Formula & Space group & Theory & Result \\
\hline
C$_{5}$H$_{4}$AgF$_{3}$N$_{2}$O$_{3}$S & C2/c, monoclinic & r2SCAN+rVV10 & per-atom electron population of the occupied Ag(4d) states 9.8; occupied Ag 4d band center relative to the valence band maximum -2.37 eV; per-atom electron population of the occupied C(2p) states 2.3; occupied C 2p band center relative to the valence band maximum -6.21 eV; per-atom electron population of the occupied O(2p) states 4.8; occupied O 2p band center relative to the valence band maximum -4.19 eV \\
Ru$_{3}$Er$_{2}$Ge$_{5}$ & Ibam, orthorhombic & r2SCAN & mean Bader effective charge Q$_{B}$ of Er 1.67 e; mean Bader effective charge Q$_{B}$ of Ru -0.76 e; mean Bader effective charge Q$_{B}$ of Ge -0.21 e \\